Within DFT (r2SCAN), Hf2Zr2Co2In5 (space group P2/m) is found to have a logarithmic volume derivative of the magnetic moment of 1.91 and a modulus of hydrostatic compression of 102 GPa. Within r2SCAN+rVV10, BiTe (space group P-3m1) is found to have an average partial charge on bismuth by Bader partitioning of 0.53 e and an average partial charge on tellurium by Bader partitioning of -0.53 e.